Simulation summary

Crystal & System & Functional & Remark & Result \\
\hline
amorphous indium zinc oxide with an atomic In:Zn ratio of 5:1 & In atom (bonded to 6 O at 2.15 to 2.39 Å), defect-free, melt-quenched sample 3 & LAK on r²SCAN geometries & such values missed their lab check, which had only other elements; a learned potential made the glass & ¹¹⁵In C_Q 145 MHz \\
amorphous indium zinc oxide with an atomic In:Zn ratio of 1:3 & In atom (with a share of the trapped electrons; neighbours O at 2.15, 2.15, 2.23 and 2.34 Å; nearest metal Zn at 2.70 Å; 2.08 Å from the defect) at an O vacancy (charge 0; the missing O was bonded to 2 In and 1 Zn; nearest metals Zn at 1.2 Å, In at 1.9 Å, In at 2.1 Å, Zn at 3.2 Å and Zn at 3.4 Å) & HSE06 on r²SCAN geometries & such values missed their lab check, which had only other elements; a learned potential made the glass & ¹¹⁵In C_Q -226 MHz; EFG asymmetry parameter η 0.29 \\
amorphous InGaZnO_x (In/Ga/Zn molar ratio 10/1/1) & In atom (with a share of the trapped electrons; neighbours O at 2.09, 2.16, 2.33 and 2.50 Å; nearest metal In at 2.88 Å; 5.89 Å from the defect) at interstitial H (charge -1; as a hydroxyl; nearest metals In at 2.4 Å, In at 2.7 Å, In at 2.8 Å, Ga at 2.9 Å and In at 3.4 Å) & r²SCAN & such values missed their lab check, which had only other elements; a learned potential made the glass; the structure isn't a minimum in HSE06; it may ionize in a larger cell; metals trap two of the electrons, and in HSE06 such forms are almost never as stable as charge +1; includes a lasting rearrangement of the glass; the sign means little, as η is near 1 & ¹¹⁵In C_Q 323 MHz; EFG asymmetry parameter η 0.90 \\
amorphous indium zinc oxide with an atomic In:Zn ratio of 1:2 & In atom (bonded to 6 O at 2.13 to 2.47 Å), defect-free, melt-quenched sample 7 & r²SCAN with semicore states & such values missed their lab check, which had only other elements; a learned potential made the glass & ¹¹⁵In C_Q 255 MHz \\
amorphous indium zinc oxide with an atomic In:Zn ratio of 2:1 & In atom (bonded to 5 O; 3.66 Å from the defect) at an O vacancy (charge 0; the missing O was bonded to 3 In and 1 Zn; nearest metals In at 1.6 Å, In at 2.1 Å, In at 2.4 Å, Zn at 2.7 Å and In at 3.7 Å) & r²SCAN & such values missed their lab check, which had only other elements; a learned potential made the glass; it may ionize in a larger cell & ¹¹⁵In C_Q 198 MHz; EFG asymmetry parameter η 0.50 \\
amorphous indium gallium oxide with an atomic In:Ga ratio of 2:1 & In atom (with a share of the trapped electrons; neighbours O at 2.17, 2.17, 2.24, 2.27 and 2.33 Å; H at 2.38 Å; nearest metal In at 3.09 Å; 1.96 Å from the defect) at an O vacancy holding one H (charge -1; as H on metal; the missing O was bonded to 2 In and 2 Ga; nearest metals In at 1.6 Å, In at 2.0 Å, Ga at 2.2 Å, Ga at 3.0 Å and Ga at 3.3 Å) & LAK on r²SCAN geometries & such values missed their lab check, which had only other elements; a learned potential made the glass; it may ionize in a larger cell; metals trap two of the electrons, and in HSE06 such forms are almost never as stable as charge +1; includes a lasting rearrangement of the glass & ¹¹⁵In C_Q 166 MHz; EFG asymmetry parameter η 0.69 \\
amorphous In-Ga-Zn oxide (In:Ga:Zn = 4:1:1) & In atom (bonded to 4 O and 1 H; to 6 O without the defect; 2.18 Å from the defect) at an O vacancy with one H 4.0 Å away (charge -1; as H on metal; the missing O was bonded to 4 In; the metals nearest to the vacant site are In at 1.7 Å, In at 1.9 Å, In at 2.0 Å, Zn at 3.7 Å and Ga at 3.8 Å) & HSE06 on r²SCAN geometries & such values missed their lab check, which had only other elements; a learned potential made the glass; metals trap two of the electrons, and in HSE06 such forms are almost never as stable as charge +1 & ¹¹⁵In C_Q -277 MHz \\
InGaZnO4 quenched into the amorphous state at 270 K ps⁻¹ & In atom (bonded to 6 O; 3.90 Å from the defect) at an O vacancy holding one H (charge -1; as H on metal; the missing O was bonded to 1 In, 1 Ga and 2 Zn; nearest metals Ga at 1.7 Å, Zn at 1.9 Å, In at 2.1 Å, Zn at 2.2 Å and Zn at 3.4 Å) & LAK on r²SCAN geometries & such values missed their lab check, which had only other elements; a learned potential made the glass; metals trap two of the electrons, and in HSE06 such forms are almost never as stable as charge +1 & ¹¹⁵In C_Q -148 MHz \\
amorphous InGaZnO_x (In/Ga/Zn molar ratio 3/2/1) & In atom (bonded to 5 O; 3.11 Å from the defect) at interstitial H (charge -1; as a hydroxyl; nearest metals Ga at 2.5 Å, In at 2.6 Å, Zn at 2.6 Å, Zn at 3.0 Å and In at 3.1 Å) & HSE06 on r²SCAN geometries & such values missed their lab check, which had only other elements; a learned potential made the glass; it may ionize in a larger cell; metals trap two of the electrons, and in HSE06 such forms are almost never as stable as charge +1; includes a lasting rearrangement of the glass & ¹¹⁵In C_Q -185 MHz \\
amorphous In-Ga oxide (In:Ga = 1:1) & In atom (bonded to 6 O at 2.10 to 2.27 Å), defect-free, quenched sample 6 & LAK on r²SCAN geometries & such values missed their lab check, which had only other elements; a learned potential made the glass & ¹¹⁵In C_Q 152 MHz \\
non-crystalline In2O3 & In atom (bonded to 6 O; 3.94 Å from the defect) at interstitial H (charge +1; as a hydroxyl; nearest metals In at 2.7 Å, In at 2.7 Å, In at 2.7 Å, In at 3.2 Å and In at 3.8 Å) & r²SCAN & such values missed their lab check, which had only other elements; a learned potential made the glass; the structure isn't a minimum in HSE06 & ¹¹⁵In C_Q 185 MHz; EFG asymmetry parameter η 0.59 \\
amorphous indium gallium oxide with an atomic In:Ga ratio of 1:2 & In atom (bonded to 5 O; 3.13 Å from the defect) at an O vacancy (charge +2; the missing O was bonded to 3 Ga; nearest metals Ga at 1.8 Å, Ga at 2.1 Å, Ga at 2.8 Å, In at 3.1 Å and Ga at 3.5 Å) & HSE06 on r²SCAN geometries & such values missed their lab check, which had only other elements; a learned potential made the glass & ¹¹⁵In C_Q 359 MHz \\